DFT results

| Compound | Symmetry | Method | Result |
|---|---|---|---|
| Ca8MgGa2 | Immm | r2SCAN | ΔHf -0.2 eV atom⁻¹ |
| C14H16Cl2N4O4 | C2/c | r²SCAN+rVV10 | b-axis hole effective mass 12 mₑ; hole effective mass at 8 degrees from the crystallographic a direction 16 mₑ |
| tetragonal K4OIBr | I4mm, tetragonal | r2SCAN | non-SOC r2SCAN band gap 1.62 eV |
| monoclinic NpRb2I4Br2 | C2/m, monoclinic | r²SCAN+U | distance to the convex hull 18 meV/atom; density 4.57 g cm⁻³ |
| tetragonal AuNb2Zr2 | I4/mmm, tetragonal | r2SCAN | C_abs/V of a small sphere in water (400–700 nm) 14 μm²/μm³; C_abs/V of a small sphere in water (700–1350 nm) 4.3 μm²/μm³ |
| AcNiPuO6 | P312 | r²SCAN+U | electron mass m* in the basal (ab) plane 28 mₑ; me*[001] 42 mₑ |
| monoclinic C10H10K2O8S2 | P2_1/c, monoclinic | r²SCAN+rVV10 | second-order elastic constant C44 7.2 GPa; second-order elastic constant C55 11.4 GPa; second-order elastic constant C66 8.1 GPa; second-order elastic constant C15 -13.1 GPa; second-order elastic constant C25 0.7 GPa; second-order elastic constant C35 -4.7 GPa |
| hexagonal GaCo3Mg2 | P6_3/mmc, hexagonal | r2SCAN | avg. Bader charge (Mg) 1.58 e; avg. Bader charge (Co) -0.87 e; avg. Bader charge (Ga) -0.56 e |